First-principles data

At the PBEsol + Landauer transport level, interstitial B at the Σ3 (111)[1-10] symmetric tilt grain boundary in CsCl-type NiAl (with 3.52 solute atoms per square nanometre) (remark: the same calculation in r2SCAN missed its lab check on pure metals' clean boundaries; may not be converged) shows a ΔγGB (specific resistance change from the clean GB) of 0.157 fΩ m², a specific resistance of 0.837 fΩ m², an average electron reflection coefficient of 47.6 % and a specific Landauer conductance (per unit area) of 0.5687 ×10¹⁵ S/m².
According to r2SCAN + Landauer transport, interstitial O at the asymmetric 53° (12 -10 -2 3)/(-4 -6 10 13) grain boundary in hcp Ru (stability rank 30 (of 161 sites, from the most stable down) by ML interatomic potential, 0.77 solute atoms per nm² of area) (remark: this method missed its lab check on pure metals' clean boundaries) has a ΔγGB (specific resistance change from the clean GB) of 0.028 fΩ m², a specific resistance of 0.814 fΩ m², an average electron reflection probability on incidence from the (12 -10 -2 3) grain of 52.8 %, an average electron reflection probability on incidence from the (-4 -6 10 13) grain of 59.9 % and a specific Landauer conductance (per unit area) of 0.6920 ×10¹⁵ S/m².
At the LAK + Landauer transport level, Cl at the Σ5 (310)[001] symmetric tilt grain boundary in bcc Mo (substituting for Mo, 1.27 solute atoms per nm²) (remark: the same calculation in r2SCAN missed its lab check on pure metals' clean boundaries; may not be converged) shows a ΔγGB (specific resistance change from the clean GB) of 0.205 fΩ m², a specific resistance of 0.908 fΩ m², an average electron reflection coefficient of 51.8 % and a specific Landauer conductance (per unit area) of 0.5700 ×10¹⁵ S/m².
According to PBEsol + Landauer transport, C at the asymmetric 52.2° grain boundary (3 -4 0)/(2 -11 10) (Σ75) in fcc Ir (lowest arrangement found, 1.8 solute atoms per nm²) (remark: the same calculation in r2SCAN missed its lab check on pure metals' clean boundaries) has a ΔγGB (specific resistance change from the clean GB) of 0.026 fΩ m², a specific resistance of 0.599 fΩ m², an average probability that an electron coming from the (3 -4 0) grain is reflected of 55.4 %, an average probability that an electron coming from the (2 -11 10) grain is reflected of 54.7 % and a specific Landauer conductance (per unit area) of 0.9192 ×10¹⁵ S/m².
At the LAK + Landauer transport level, the P-decorated Σ9 (221)[1-10] symmetric tilt grain boundary in fcc Rh (interstitial, 4.62 solute atoms/nm²) (remark: the same calculation in r2SCAN missed its lab check on pure metals' clean boundaries; may not be converged) shows a ΔγGB (specific resistance change from the clean GB) of 0.12 fΩ m², a specific resistance of 0.517 fΩ m², an average electron reflection coefficient of 54.0 % and a specific Landauer conductance (per unit area) of 1.046 ×10¹⁵ S/m².
At the LAK + Landauer transport level, interstitial N at the Σ7 (321)[-111] symmetric tilt grain boundary in CsCl-type RuAl (3.0 solute atoms per nm²) (remark: the same calculation in r2SCAN missed its lab check on pure metals' clean boundaries; may not be converged) shows a ΔγGB (specific resistance change from the clean GB) of 0.14 fΩ m², a specific resistance of 1.32 fΩ m², an average electron reflection coefficient of 64.3 % and a specific Landauer conductance (per unit area) of 0.4866 ×10¹⁵ S/m².
According to PBEsol + Landauer transport, sulfur at the Σ13 (431) symmetric tilt boundary about the [-111] axis in fcc copper (substitutional at Cu site, 3.07 solute atoms/nm²) (remark: the same calculation in r2SCAN missed its lab check on pure metals' clean boundaries; may not be converged) has a ΔγGB (specific resistance change from the clean GB) of 0.418 fΩ m², a specific resistance of 0.559 fΩ m², an average electron reflection coefficient of 39.3 % and a specific Landauer conductance (per unit area) of 0.7028 ×10¹⁵ S/m².
At the PBEsol + Landauer transport level, interstitial F at the (211) twin boundary in θ-CuAl2 (with 2.71 solute atoms per square nanometre) (remark: the same calculation in r2SCAN missed its lab check on pure metals' clean boundaries; may include another fault beside the boundary; may not be converged) shows a ΔγGB (specific resistance change from the clean GB) of 0.082 fΩ m², a specific resistance of 0.949 fΩ m², an average electron reflection coefficient of 48.4 % and a specific Landauer conductance (per unit area) of 0.5098 ×10¹⁵ S/m².
According to r2SCAN + Landauer transport, Ti substituting for Si at the (011) twin boundary in C54 TiSi2 (3.53 solute atoms per nm², with a the shortest axis and c the longest) (remark: this method missed its lab check on pure metals' clean boundaries; may not be converged) has a ΔγGB (specific resistance change from the clean GB) of 0.886 fΩ m², a specific resistance of 1.71 fΩ m², an average electron reflection coefficient of 51.2 % and a specific Landauer conductance (per unit area) of 0.2986 ×10¹⁵ S/m².
According to LAK + Landauer transport, Cl substituting for Si at the Σ9 (221)[1-10] symmetric tilt grain boundary in fluorite CoSi2 (with 2.36 solute atoms per square nanometre) (remark: the same calculation in r2SCAN missed its lab check on pure metals' clean boundaries; may not be converged) has a ΔγGB (specific resistance change from the clean GB) of -0.080 fΩ m², a specific resistance of 1.98 fΩ m², an average electron reflection coefficient of 61.4 % and a specific Landauer conductance (per unit area) of 0.3110 ×10¹⁵ S/m².